Computed values

Calculations on a near-interfacial H_i defect in a heterostructure of a-Al2O3 on bixbyite In2O3(001) (host a-Al2O3, depth from interface 2: 0.6 Å, bonded neighbors: 1 O at q = +1, 2 Al at q = -1) with hybrid DFT (HSE06) (remark: one site in one model; one charge is only metastable; its depth differs with its charge; this method missed its lab check) yield an ε(+1/-1) − E_VBM of bixbyite In2O3 of 4.04 eV, a transition level below conduction band of bixbyite In2O3 (+1/-1) of -1.44 eV, a (+1/-1) charge transition level above the VBM of amorphous Al2O3 of 3.60 eV and a depth of the (+1/-1) defect level below the conduction band edge of amorphous Al2O3 of 1.84 eV.